DFT results

compound, system, method, remark, result
dissociative attachment process e + AsO2I → I⁻ + AsO2 in the gas phase, -, r2SCAN-D4//ωB97X-D3(BJ), not checked against measurements, minimum energy thermochemically required for the reaction at 0 K -1.46 eV
bare ruthenium(0001), "reaction [C2H5S]* + HfCp(NMe2)3 → NMe2* + [C2H5S]Hf(C5H5)(NMe2)2 (HfCp(NMe2)3 = (cyclopentadienyl)tris(dimethylamido)hafnium) at a full inhibitor layer of diethyl sulfide (bound by Et2S → C2H5S* + C2H5*; 2.5 per nm²), cell footprint 1.57 nm², gas pressure set to 10 Pa", transition-state theory on optB88-vdW//r2SCAN+rVV10, not checked against measurements; with estimated vibrations, "log10 of the net rate per site in s⁻¹ at 150 °C, ignoring competing reactions -28.2; log10 of the net rate per site in s⁻¹ at 250 °C, ignoring competing reactions -24.2; log10 of the net rate per site in s⁻¹ at 350 °C, ignoring competing reactions -21.4"